Simulation summary

cadmium monochloride (space group C2/m)
functional: r2SCAN+rVV10
theoretical monolayer E$_{g}$,dir − E$_{g}$: 0.37 eV
ionisation energy of a free-standing layer: 6.14 eV
ΔE$_{vac}$ across an isolated layer: 0.00 eV
theoretical band gap increase from bulk to freestanding monolayer: 0.64 eV
areal magnetization of an isolated monolayer: 0 μB per nm²

TlIF (space group C2/m)
functional: rev-vdW-DF2
theoretical monolayer E$_{g}$,dir − E$_{g}$: 0.00 eV
ionisation energy of a free-standing layer: 5.13 eV
ΔE$_{vac}$ across an isolated layer: 0.00 eV
theoretical band gap increase from bulk to freestanding monolayer: -0.30 eV
areal magnetization of an isolated monolayer: 0 μB per nm²

NbS$_{2}$Br$_{2}$ (space group C2/m)
functional: r2SCAN+rVV10
theoretical monolayer E$_{g}$,dir − E$_{g}$: 0.02 eV
ionisation energy of a free-standing layer: 5.89 eV
ΔE$_{vac}$ across an isolated layer: 0.00 eV
theoretical band gap increase from bulk to freestanding monolayer: 0.26 eV
areal magnetization of an isolated monolayer: 0 μB per nm²